Y8C3NS4 (space group R-3m, #166) was studied in DFT (r2SCAN), where its colour CIELAB (L*) equals 60, its colour CIELAB (a*) equals -1, its colour CIELAB (b*) equals 2 and its colour CIELAB (C*) equals 2. Within DFT (r2SCAN), Hf3NiRhAuAl3 (space group P-6) is found to have a colour CIELAB (L*) of 78, a colour CIELAB (a*) of -1, a colour CIELAB (b*) of 2 and a colour CIELAB (C*) of 2. Within DFT (r2SCAN), BaLa2Ag3 (space group P4/mmm, #123) is found to have a colour CIELAB (L*) of 74, a colour CIELAB (a*) of 3, a colour CIELAB (b*) of 6 and a colour CIELAB (C*) of 6. Within DFT (r2SCAN), Y6SnAs2S3 (space group C2/m) is found to have a colour CIELAB (L*) of 60, a colour CIELAB (a*) of 2, a colour CIELAB (b*) of -3 and a colour CIELAB (C*) of 4. Within DFT (r2SCAN), LaMnRuC2 (space group I-4m2, #119) is found to have a colour CIELAB (L*) of 76, a colour CIELAB (a*) of 0.00, a colour CIELAB (b*) of 4 and a colour CIELAB (C*) of 4. LaCo6Si6 (space group P6/mmm, #191) was studied in DFT (r2SCAN), where its colour CIELAB (L*) equals 70, its colour CIELAB (a*) equals -3, its colour CIELAB (b*) equals -4 and its colour CIELAB (C*) equals 5. Cr2RhB2 (space group Immm) was studied in DFT (r2SCAN), where its colour CIELAB (L*) equals 81, its colour CIELAB (a*) equals -5, its colour CIELAB (b*) equals 4 and its colour CIELAB (C*) equals 7. Within DFT (r2SCAN), Y2AgAu (space group P4/mmm, #123) is found to have a colour CIELAB (L*) of 70, a colour CIELAB (a*) of 6, a colour CIELAB (b*) of 19 and a colour CIELAB (C*) of 20. Y2Ni4ZnAs3 (space group P-4m2, #115) was studied in DFT (r2SCAN), where its colour CIELAB (L*) equals 72, its colour CIELAB (a*) equals -1, its colour CIELAB (b*) equals 2 and its colour CIELAB (C*) equals 2. Within DFT (r2SCAN), CaLa3Pt8 (space group R3m, #160) is found to have a colour CIELAB (L*) of 78, a colour CIELAB (a*) of 4, a colour CIELAB (b*) of 2 and a colour CIELAB (C*) of 5. Within DFT (r2SCAN), Pd8Ge2As (space group Immm, #71) is found to have a colour CIELAB (L*) of 81, a colour CIELAB (a*) of 1, a colour CIELAB (b*) of 5 and a colour CIELAB (C*) of 5. Within DFT (r2SCAN), SrAuAl (space group P213, #198) is found to have a colour CIELAB (L*) of 81, a colour CIELAB (a*) of 0.00, a colour CIELAB (b*) of 3 and a colour CIELAB (C*) of 3. Within DFT (r2SCAN), Nb6MoCo (space group I4/mmm) is found to have a colour CIELAB (L*) of 84, a colour CIELAB (a*) of 0.00, a colour CIELAB (b*) of 4 and a colour CIELAB (C*) of 4. Within DFT (r2SCAN), BaAg3Al2 (space group Cmcm, #63) is found to have a colour CIELAB (L*) of 78, a colour CIELAB (a*) of 2, a colour CIELAB (b*) of 2 and a colour CIELAB (C*) of 3. IrPdBi6 (space group R-3, #148) was studied in r2SCAN+rVV10, where its colour CIELAB (L*) equals 87, its colour CIELAB (a*) equals 0.00, its colour CIELAB (b*) equals 4 and its colour CIELAB (C*) equals 4. Dy5Ni2Sb (space group I4/mcm, #140) was studied in DFT (r2SCAN), where its colour CIELAB (L*) equals 77, its colour CIELAB (a*) equals 0.00, its colour CIELAB (b*) equals 7 and its colour CIELAB (C*) equals 7. Within DFT (r2SCAN), Ti4Ru5In (space group P4/mmm) is found to have a colour CIELAB (L*) of 81, a colour CIELAB (a*) of 1, a colour CIELAB (b*) of -2 and a colour CIELAB (C*) of 3. Within DFT (r2SCAN), Sr3Ni4Ge4 (space group I-43m) is found to have a colour CIELAB (L*) of 76, a colour CIELAB (a*) of 4, a colour CIELAB (b*) of 6 and a colour CIELAB (C*) of 7. Within DFT (r2SCAN), La3Pd2Cu (space group P4/mmm, #123) is found to have a colour CIELAB (L*) of 76, a colour CIELAB (a*) of -4, a colour CIELAB (b*) of 0.00 and a colour CIELAB (C*) of 4. Within DFT (r2SCAN), AgZn6Al3 (space group P-3m1) is found to have a colour CIELAB (L*) of 93, a colour CIELAB (a*) of 1, a colour CIELAB (b*) of 0.00 and a colour CIELAB (C*) of 1. HfNbN (space group P4/nmm) was studied in DFT (r2SCAN), where its colour CIELAB (L*) equals 77, its colour CIELAB (a*) equals 7, its colour CIELAB (b*) equals 20 and its colour CIELAB (C*) equals 21. LaNiCuIn5 (space group Imm2, #44) was studied in DFT (r2SCAN), where its colour CIELAB (L*) equals 82, its colour CIELAB (a*) equals 1, its colour CIELAB (b*) equals 0.00 and its colour CIELAB (C*) equals 1. Within DFT (r2SCAN), YAgGe2 (space group P21/m, #11) is found to have a colour CIELAB (L*) of 79, a colour CIELAB (a*) of -2, a colour CIELAB (b*) of 0.00 and a colour CIELAB (C*) of 2. Sr3Ni2Cu2P4 (space group P-3m1, #164) was studied in DFT (r2SCAN), where its colour CIELAB (L*) equals 65, its colour CIELAB (a*) equals -2, its colour CIELAB (b*) equals 8 and its colour CIELAB (C*) equals 9.